{"compound": "Mg2Ti3O8", "space_group": "P6_3mc", "method": "DD-r2SCANH", "calculated band gap Eg [eV]": 5.2}